First-principles data

Compound	Space group	Case	Theory	Remark	Result
reaction SiF2I* → SiFI* + F* on Si-terminated ZrSi2(021) (axes c < a < b)	-	-	r2SCAN+rVV10//rev-vdW-DF2	not checked against measurements	reaction energy for separately adsorbed reactants and products -0.22 eV
aq. reaction producing SiF(OH)2(CH3) + SiH3(OH) from Si(OH)2(CH3)(OSiH3) + HF	-	undissociated molecules at 1 mol/L in pure water, no explicit solvent	DLPNO-CCSD(T)/CBS//B3LYP-D4 plus ωB97M-V/SMD solvation	checked against only a few measurements; the continuum hydrates HF too weakly	reaction free energy at 25 °C -32.4 kJ mol⁻¹
gas-phase reaction Al(C2H5)2Cp → Al(C2H5)2 + Cp	-	-	r2SCAN+rVV10//PBE0-D3(BJ)	not checked against measurements	Δ_rH(298 K) 325.4 kJ mol⁻¹
O vacancy with added N near the amorphous Al2O3/amorphous InGaZnO4 interface	-	1.5 Å into the amorphous InGaZnO4 from interface 1	DFT-HSE06	one site in one model	net magnetic moment (spin only) in charge state +1 0.00 μ_B; d(N–O), shortest bond of the N atom, q = +1 1.536 angstrom; net atomic charge on the N atom from IAO population analysis, charge state +1 -0.59 e
oxygen-deficient tetragonal Hf0.5Zr0.5O2 (P42/nmc), 3.12% of O sites vacant with no charge compensation	-	clamped to the polar phase's (111) plane at -2% biaxial strain, in its own lowest orientation, one quasi-random Hf16Zr16O62 cell	r2SCAN+rVV10	the tetragonal cell is distorted, and is tetragonal only on average; the atoms moved further after the cell was relaxed, which leaves some stress	volume per cation site 33.03 Å³; (σ_xx + σ_yy)/2 with z along the plane normal, tensile positive -3.2 GPa
bare Ru(0001)	-	reaction Al(iBu)3 → AlC4H9* + C4H9* + C4H9* (in which further bonds part too; Al(iBu)3 = triisobutylaluminium), 1.57 nm² cell, gas at 10 Pa	transition-state theory on optB88-vdW//r2SCAN+rVV10	r2SCAN+rVV10 missed its lab check on sticking probabilities; an upper limit; no saddle was found	decadic logarithm of the reaction probability per incident molecule at 250 °C 0.0
the fcc Rh(111) / 2 atomic planes of bcc W(110) / fcc Rh(111) junction	-	listed from the bottom up, matched at 6:5:6 surface cells, strained by up to 2.6%, each crystal's close-packed rows turned from the last one's by 19° then 19°, the two leads aligned	RPBE	the same calculation in r2SCAN missed its lab check; an idealized interface	work of adhesion between the W and the upper Rh 4.36 J/m2
gaseous SiH2Cl2	-	name: dichlorosilane (DCS)	r2SCAN-D4//ωB97X-D3(BJ)	-	adiabatic ionization energy (AIE) 11.02 eV
bare, unpassivated amorphous InGaZnO4	-	intact adsorbed BF3, coverage 0.86 per nm²	r2SCAN on r2SCAN+rVV10 geometries	one small patch, and a learned potential made the glass	vacuum-level shift upon adsorption (vs. the adsorbate-free surface) 0.57 eV
5-layer stack of BN in Ab Ba Cb Ba Ab stacking	-	sites lettered from the bottom, anions in capitals	DFT (LDA)	not checked against measurements	valence band maximum with respect to the top-surface vacuum level -6.035 eV; CB edge position vs. top vacuum level -1.990 eV
gas-phase dissociative ionization e⁻ + ZrCpH → ZrCp⁺ + H + 2 e⁻	-	-	r2SCAN-D4//ωB97X-D3(BJ)	not checked against measurements	thermochemical threshold at 0 K 8.55 eV
gaseous MoCl3Br2⁻	-	triplet, anion of: dibromotrichloromolybdenum	ωB97X-D3(BJ)	-	center–ligand internuclear distance R(Mo–Cl) 2.259 angstrom; center–ligand internuclear distance R(Mo–Br) 2.526 angstrom; Br–Mo–Br valence angle 180 degrees; bond angle ∠(Br–Mo–Cl) 90 degrees; Cl–Mo–Cl valence angle 120 degrees
pristine TiN(100)	-	reaction [C5H4N]* + MoO2Cl2 → Cl* + [C5H4N]MoO2Cl* at a full inhibitor layer of pyridine (bound by pyridine → C5H4N* + ½ H2; 4.5 per nm²), 1.78 nm² cell	rev-vdW-DF2//r2SCAN+rVV10	not checked against measurements	reaction energy before product desorption, relative to the separated reactants 0.89 eV
zinc blende aluminium arsenide	F-43m, no. 216	H incorporated on the As sublattice (HAs), charge +2, H relaxed off the site, no free-carrier scattering, 1e20 defects/cm³	PBEsol (partly with r2SCAN force constants) + T-matrix and Boltzmann transport	the same calculation in r2SCAN missed its lab check on dopants that give free carriers; the defect's scattering is probably a little low	lattice thermal conductivity (LTC) at T = 200 K 26.7 W m⁻¹ K⁻¹; lattice thermal conductivity (LTC) at T = 400 K 16.9 W m⁻¹ K⁻¹; lattice thermal conductivity (LTC) at T = 600 K 12.8 W m⁻¹ K⁻¹
amorphous InGaZnO_x (In/Ga/Zn molar ratio 2/1/1)	-	Zn atom (bonded to 4 O; 3.95 Å from the defect) at an O vacancy holding two H (charge 0; as two H on metals; the missing O was bonded to 1 In, 1 Ga and 2 Zn; nearest metals In at 1.9 Å, Ga at 2.0 Å, Zn at 2.1 Å, Zn at 2.2 Å and Zn at 3.6 Å)	LAK on r2SCAN geometries	such values missed their lab check; a learned potential made the glass	C_Q(⁶⁷Zn) 36.0 MHz
gaseous RhF2(OH)	-	name: difluoro(hydroxo)rhodium	r2SCAN-D4//ωB97X-D3(BJ)	-	E_el(S = 0) − E_el(S = 1) 0.42 eV
AlN	P63mc	ordered alloy with Sc on 1 of 8 Al sites, wurtzite structure, neutral Al7ScN8 cell of symmetry P3m1, in shear on (10-10) along [-12-10], other stresses relaxed	RPBE	-	shear component of the Cauchy stress at an imposed shear strain of 1.4% 1.40 GPa; shear component of the Cauchy stress at an imposed shear strain of 3.5% 3.44 GPa; shear component of the Cauchy stress at an imposed shear strain of 7% 6.60 GPa; shear component of the Cauchy stress at an imposed shear strain of 10.5% 9.27 GPa; shear component of the Cauchy stress at an imposed shear strain of 14% 11.3 GPa; shear component of the Cauchy stress at an imposed shear strain of 17.5% 12.6 GPa
amorphous-phase Pd80Si20	-	without spin	PBEsol on rescaled r2SCAN cells	not checked against measurements; a learned potential made the glass	mass density, ρ 10.40 g/cc
low quartz (silicon(IV) oxide)	-	C incorporated on the Si sublattice complexed with Hf incorporated on the Si sublattice (CSi–HfSi), charge 0, C1 symmetry, local vibrational mode: the 5th highest of 5, mostly of atoms other than the defect's C, in a phonon gap	DFT-r2SCAN	the structure may be metastable in r2SCAN; may lie within the host's longitudinal optical band	KE(defect C)/KE(mode) 0.03
interfacial Cr in the Cu(111)/Si3N4(0001) coincidence interface (beta polymorph of Si3N4)	-	one solute atom per 0.50 nm², matched at 9:1 surface cells, rotated by 0°, Si3N4 strained by -0.3% and -0.3%	DFT-r2SCAN	this method missed its lab check; an idealized interface, with no sites tried inside the Si3N4; the conductor would break within itself first; the fracture surfaces are metastable; includes a transfer of charge that parted faces wouldn't have	ΔW_sep per solute atom (Rice-Wang), solute on the Si3N4 fracture surface, negative for embrittlement -0.39 eV; ΔW_sep/A, solute on the Si3N4 fracture surface -0.13 J/m2
the reaction Al(acac)I* → Al(acac)* + I* on Al/Ir-terminated IrAl(110)	-	acac: acetylacetonate	rev-vdW-DF2	this method puts whole depositions too far uphill	reaction energy for separately adsorbed reactants and products -0.29 eV
the reaction CCHCO* → CCHC* + O* on Ir(211)	-	-	rev-vdW-DF2	not checked against measurements	reaction energy for separately adsorbed reactants and products -0.07 eV
ReBe2	P63/mmc	r2SCAN structure	LAK	-	ρ₀λ product along a (constant mean free path approximation) 11.0 ×10⁻¹⁶ Ω m²; ρ₀λ product along c (constant mean free path approximation) 7.48 ×10⁻¹⁶ Ω m²; ρ×λ figure of merit (constant mean free path, from the isotropic average of the conductivity tensor) 9.48 ×10⁻¹⁶ Ω m²
first transition state in Sc2O3 etching by aqueous HF with H3O⁺, modeled as Sc-O bond breaking in the ScF2(H2O)-OSc(OH)2(H2O) cluster	-	3 further explicit waters, etchant at 1 mol/L, its parts already together, a path on which the metal first binds the new group; at this point: Sc-F forms	B3LYP-D4/C-PCM	-	distance between the central Sc and the leaving O 2.053 angstrom; imaginary-mode frequency ν_i (magnitude) 96 cm⁻¹; forming Sc–F bond distance 2.960 angstrom; ∠(forming bond, bond to LG) 86 degrees